Computed values

Formula & Symmetry & Case & measured & Method & Result \\
\hline
Cd$_{4}$NaAs$_{3}$ & R$\bar{3}$m, rhombohedral & - & - & HSE06 & computed E$_{g}$^dir 0.05 eV; volumetric mass density 5.84 g/cm3 \\
Li2CdAs2 & P63mc & - & - & HSE06 & computed band-gap energy 0.0 eV \\
Al$_{3}$GaNb$_{2}$Zr$_{3}$ & P6$_{3}$/mcm, hexagonal & - & - & PBEsol & magnetic moment 0.0 μB/atom \\
Cr$_{3}$RbO$_{8}$ & C2/m, monoclinic & - & - & r²SCAN & computed E$_{g}$^dir 1.62 eV \\
Ag$_{4}$SiO$_{4}$ & P4$_{2}$/n, tetragonal & - & - & r²SCAN & r2SCAN high-frequency relative permittivity 5.32 \\
PdKF$_{3}$ & I4/mcm, tetragonal & - & PdKF3 (orthorhombic, GdFeO3 type, Pnma): density = 4.4 g/cm³ (calculated from X-ray cell) & HSE06 & computed E$_{g}$^dir 3.84 eV; volumetric mass density 4.33 g/cm3; energy relative to the most stable decomposition products -2 meV atom⁻¹ \\
Ti3SnV2S4 & P-6m2 & no spin & - & PBE & volumetric mass density 5.36 g/cm3; cohesive energy E$_{c}$ 5.23 eV/atom; electronic density of states at the Fermi level N(E$_{F}$) 0.94 per eV per atom \\
Nb$_{2}$TaTi & Fm$\bar{3}$m, cubic & - & - & PBE & magnetic moment 0.0 μB/atom \\
GaReMo$_{2}$Ge$_{5}$ & I4mm, tetragonal & - & - & r²SCAN & magnetic moment 0.0 μB/atom \\
SnMoTi$_{5}$B$_{2}$ & Pm, monoclinic & - & - & PBE & heat of formation -0.4 eV/atom \\
NdSbTe & P4/nmm, tetragonal & wavelength: 633, thickness: 10 & - & PBEsol, for the best-conducting or the mean polarisation & energy ħω_pl of the lowest plasma resonance (highest-conductivity or mean polarisation) 15.35 eV \\
Hf$_{2}$KAsSe$_{3}$ & P$\bar{1}$, triclinic & - & - & r²SCAN & cell volume per atom 29 Å3/atom \\
Ba2Zn3Ge9 & Ia-3d & - & - & a learned potential, on a structure that the potential relaxed and DFT didn't & MLIP-relaxed volume (no DFT relaxation) 24.27 Å3/atom; MLIP formation energy (MLIP-relaxed structure, no DFT relaxation) -0.143 eV/atom; MLIP energy above competing phases (MLIP-relaxed structure, no DFT relaxation) 158 meV atom⁻¹ \\
TiTaB4 & R-3m & - & - & r²SCAN & volumetric mass density 8.26 g/cm3; energy relative to the most stable decomposition products 27 meV atom⁻¹; cohesive energy E$_{c}$ 7.15 eV/atom; electronic density of states at the Fermi level N(E$_{F}$) 0.11 per eV per atom \\
PuRbO$_{3}$ & I4/mcm, tetragonal & - & - & r²SCAN & cell volume per atom 16 Å3/atom \\
ReW$_{2}$VB$_{4}$ & Pmm2, orthorhombic & - & - & r²SCAN & G 178 GPa; elastic modulus (E) 456 GPa \\